[transition-state theory on optB88-vdW//r2SCAN+rVV10] clean cobalt (0001) surface, reaction Ru(EtCp)2 → C14H17Ru* + H* (by C-H scission; Ru(EtCp)2 = bis(ethylcyclopentadienyl)ruthenium) at a full inhibitor layer of trimethoxy(propyl)silane (bound by Si(nPr)(OMe)3 → SiC6H15O3* + ½ H2; 1.4 per nm²), 1.47 nm² slab cell, gas phase at 10 Pa (remark: not checked against measurements; an unconfirmed saddle; the inhibitors move aside, over an unknown barrier; with estimated vibrations): log10 of the rate constant of the reverse reaction in s⁻¹ at 250 °C = 5.8, log10 of the reaction probability per impingement at T = 250 °C = -2.8
[transition-state theory on optB88-vdW//r2SCAN+rVV10] amorphous WO3 with 4.1 OH per nm² (a model of tungsten's native oxide), carrying the product of Ru(PhEt)(Et-chd) → Ru(PhEt)* + Et-chd, reaction Ru(PhEt)* + H2 → RuH(PhEt)* + H* (with that H on an atom that held the fragment), 1.46 nm² slab cell, gas phase at 10 Pa (remark: not checked against measurements; a lower path may exist; one patch of a glass that a learned potential made; the precursor's own reaction is doubtful): log10 of the rate constant of the reverse reaction in s⁻¹ at 250 °C = 10.4
[transition-state theory on r2SCAN+rVV10] Ru(0001), with a full layer of H in fcc hollows, reaction MoF6 → MoF5* + F*, 1.01 nm² cell, gas at 10 Pa (remark: this method missed its lab check on sticking probabilities; another reaction may be faster; the saddle may be that of another motion): log10 of the rate constant of the reverse reaction in s⁻¹ at 250 °C = 12.0
[transition-state theory on ωB97M-V//r2SCAN+rVV10] (0001)-oriented wurtzite ZnO with a hydroxyl-terminated surface carrying 5.6 bridged OH groups/nm², reaction Ru(tmm)(CO)3 → RuC7H6O3* (in which the surface's O-H bond parts; Ru(tmm)(CO)3 = tricarbonyl(trimethylenemethane)ruthenium) at a full inhibitor layer of (dimethylamino)trimethylsilane (bound by SiMe3(NMe2) + H* → SiC3H9* + C2H7N; 2.8 per nm²), less one molecule per cell,, 1.44 nm² slab cell, gas phase at 10 Pa (remark: not checked against measurements; other bonds change too; the polar slab has an unscreened field; with estimated vibrations): log10 of the rate constant of the reverse reaction in s⁻¹ at 250 °C = 3.9
[transition-state theory on rev-vdW-DF2//r2SCAN+rVV10] clean copper (111) surface, reaction Ru(C6H6)(chd) → C12H13Ru* + H* (by C-H scission; Ru(C6H6)(chd) = (benzene)(1,3-cyclohexadiene)ruthenium) at a full inhibitor layer of aniline (bound by aniline → C6H6N* + ½ H2; 5.4 per nm²), less one molecule per cell,, 1.48 nm² slab cell, gas phase at 10 Pa (remark: not checked against measurements; a higher saddle may lie on the way; a surface atom is drawn up, over an unknown barrier; an unconfirmed saddle; with estimated vibrations): log10 of the rate constant of the reverse reaction in s⁻¹ at 250 °C = 8.6
[transition-state theory on optB88-vdW//r2SCAN+rVV10] bare a-HfO₂, reaction [C6H5N]H* + Ru(EtCp)2 → [C6H5N]Ru(EtCp)* + EtCpH (Ru(EtCp)2 = bis(ethylcyclopentadienyl)ruthenium) at a full inhibitor layer of aniline (bound by aniline → C6H6N* + H*; 1.7 per nm²), 1.19 nm² slab cell, gas phase at 10 Pa (remark: not checked against measurements; one patch of a glass that a learned potential made; with estimated vibrations): log10 of the rate constant of the reverse reaction in s⁻¹ at 250 °C = 4.5, E_a,des of the gaseous product at 250 °C (Arrhenius) = 0.68 eV, log10 k in s⁻¹ for the product desorption step at 250 °C = 11.1, log10 of the reaction probability per impingement at T = 250 °C = -24.0
[transition-state theory on r2SCAN+rVV10] clean molybdenum (110) surface, reaction [C6H12BO2]* + MoO2Cl2 → Cl* + [C6H12BO2]MoO2Cl* at a full inhibitor layer of pinacolborane (bound by HBpin → BC6H12O2* + ½ H2; 2.6 per nm²), 1.54 nm² slab cell, gas phase at 10 Pa (remark: not checked against measurements; from a constrained structure, not a true saddle; the top may be a constrained point on the way into the layer; with estimated vibrations): log10 of the rate constant of the reverse reaction in s⁻¹ at 400 °C = -17.5, log10 of the reaction probability per impingement at T = 400 °C = -5.7
[transition-state theory on r2SCAN+rVV10] model ruthenium native oxide, disordered RuO₂ on Ru(0001), OH density 3.8 per nm², reaction O-H* + Ru(EtCp)2 → O-Ru(EtCp)* + EtCpH (Ru(EtCp)2 = bis(ethylcyclopentadienyl)ruthenium) at a full inhibitor layer of bis(dimethylamino)dimethylsilane (bound by SiMe2(NMe2)2 + H* → SiC4H12N* + C2H7N; 1.9 per nm²), less one molecule per cell,, 1.57 nm² slab cell, gas phase at 10 Pa (remark: not checked against measurements; one patch of a glass that a learned potential made; with estimated vibrations): log10 of the rate constant of the reverse reaction in s⁻¹ at 250 °C = 10.3, log10 of the reaction probability per impingement at T = 250 °C = -11.6
[transition-state theory on optB88-vdW//r2SCAN+rVV10] bare TiN(100) surface, reaction Ir(acac)3 → IrC5H7O2* + C5H7O2* + C5H7O2* (in which further bonds part too; Ir(acac)3 = tris(acetylacetonato)iridium), 1.78 nm² slab cell, gas phase at 10 Pa (remark: r2SCAN+rVV10 missed its lab check on sticking probabilities; a structure isn't fully relaxed; other bonds change too): log10 of the rate constant of the reverse reaction in s⁻¹ at 250 °C = -9.3
[transition-state theory on optB88-vdW//r2SCAN+rVV10] amorphous Si₃N₄ surface with 4.3 NH₂ nm⁻² and 4.3 NH nm⁻², reaction APTES → SiC9H23NO3* (in which the surface's N-Si bond parts; APTES = (3-aminopropyl)triethoxysilane), 1.16 nm² slab cell, gas phase at 10 Pa (remark: r2SCAN+rVV10 missed its lab check on sticking probabilities; its edge-sharing tetrahedra may be unusually reactive; one patch of a glass that a learned potential made; other bonds change too; the slab has a lower form): log10 of the rate constant of the reverse reaction in s⁻¹ at 250 °C = -2.8
[transition-state theory on rev-vdW-DF2//r2SCAN+rVV10] clean tungsten (110) surface, reaction HfCp(NMe2)3 → C11H22HfN3* + H* (by C-H scission; HfCp(NMe2)3 = (cyclopentadienyl)tris(dimethylamido)hafnium) at a full inhibitor layer of aniline (bound by aniline → C6H6N* + ½ H2; 2.7 per nm²), 1.48 nm² slab cell, gas phase at 10 Pa (remark: not checked against measurements; a product has no bond to the surface, and might desorb; with estimated vibrations): log10 of the rate constant of the reverse reaction in s⁻¹ at 250 °C = 8.7
[transition-state theory on ωB97M-V//r2SCAN+rVV10] hexagonal La₂O₃(0001) surface with a hydroxyl density of 10.0 OH/nm², reaction MoO2Cl2 → MoO2Cl* + Cl*, 1.20 nm² slab cell, gas phase at 10 Pa (remark: r2SCAN+rVV10 missed its lab check on sticking probabilities; a higher saddle may lie on the way; an unconfirmed saddle; other bonds change too; the product is barely a minimum; the slab has a lower form; the surface has many forms, and lower ones may exist; with estimated vibrations): log10 of the rate constant of the reverse reaction in s⁻¹ at 250 °C = 12.5
[transition-state theory on ωB97M-V//r2SCAN+rVV10] AlN(0001) with 0.75 ML NH₂ and 0.25 ML NH₃ on the surface Al atoms, after the reaction N-H* + MoO₂Br₂ → N-MoO₂Br* + HBr, reaction MoO2Br* + H2 → MoHO2* + HBr, 1.00 nm² slab cell, gas phase at 10 Pa (remark: not checked against measurements; an unconfirmed saddle; the adsorbed by-product has given its proton to another atom; the polar slab has an unscreened field; the precursor's own reaction is doubtful; with estimated vibrations): log10 of the rate constant of the reverse reaction in s⁻¹ at 250 °C = 9.5
[transition-state theory on optB88-vdW//r2SCAN+rVV10] clean platinum (111) surface, reaction HfCl4 → HfCl3* + Cl* at a full inhibitor layer of butanethiol (bound by BuSH → C4H9S* + ½ H2; 5.4 per nm²), less one molecule per cell,, 1.67 nm² slab cell, gas phase at 10 Pa (remark: not checked against measurements; from a constrained structure, not a true saddle; the inhibitors move aside, over an unknown barrier; the top may be a constrained point on the way into the layer; with estimated vibrations): log10 of the rate constant of the reverse reaction in s⁻¹ at 250 °C = 12.3
[transition-state theory on rev-vdW-DF2//r2SCAN+rVV10] bare CoSi₂(111) slab with a Si-Co-Si top trilayer, reaction MoCl5 → MoCl4* + Cl* at a full inhibitor layer of (dimethylamino)trimethylsilane (bound by SiMe3(NMe2) → SiC5H14N* + H*; 2.7 per nm²), less one molecule per cell,, 1.10 nm² slab cell, gas phase at 10 Pa (remark: not checked against measurements; from a constrained structure, not a true saddle; with estimated vibrations): log10 of the rate constant of the reverse reaction in s⁻¹ at 400 °C = 11.3
[transition-state theory on HSE06-D3(BJ)//r2SCAN+rVV10] non-crystalline Al₂O₃ with 7.2 surface OH groups per square nanometer, reaction O-H* + SiMe2(C2H4CF3)(NMe2) → O-SiMe2(C2H4CF3)* + HNMe2 (SiMe2(C2H4CF3)(NMe2) = (dimethylamino)dimethyl(3,3,3-trifluoropropyl)silane), 1.11 nm² slab cell, gas phase at 10 Pa (remark: r2SCAN+rVV10 missed its lab check on sticking probabilities; a higher saddle may lie on the way; one patch of a glass that a learned potential made; the saddle covers only part of the step; the slab has a lower form): log10 of the rate constant of the reverse reaction in s⁻¹ at 250 °C = -4.5